{"formula": "Si", "case": "(Ge_Si–Zn_Si) defect complex, spin-polarized, total moment 1 μB at charge state -1 and 0 μB at charge state -2", "xc": "r2SCAN + one-dimensional multiphonon theory with HSE06 coupling", "remark": "such values missed their lab check badly, and real capture can be far faster", "σn (direct multiphonon, 300 K, q = -1) [cm²]": 2.1e-18}
{"formula": "m-HfO2", "case": "(Sc_Hf–Cu_i) defect complex, spin-polarized, total moment 1 μB at charge state -1 and 0 μB at charge state -2", "xc": "HISS + one-dimensional multiphonon theory with HSE06 coupling", "remark": "one charge is never the lowest (negative U); such values missed their lab check badly, and real capture can be far faster", "σn (direct multiphonon, 300 K, q = -1) [cm²]": 2.2e-16}